First-principles data

Within r2SCAN, the (110) surface of YZn2Ga (Cmcm) is found to have a surface formation energy of 1.37 J m-2.